DFT results

PBEsol run on tetragonal Ba2TiSnS6 in #99 (remark: doubtful: the cell and its end members may not have kept one structure) finished: energy of mixing from BaTiS3 and BaSnS3 in the P4mm structure = 57.05 meV/atom